trigonal YOF, Br_{O} by HSE06 -> nearest-neighbour Br–Y distance, charge state 0 2.64 Å, off-center displacement of Br (charge state 0) 0.44 Å, nearest-neighbour Br–Y distance, charge state -1 2.64 Å, off-center displacement of Br (charge state -1) 0.45 Å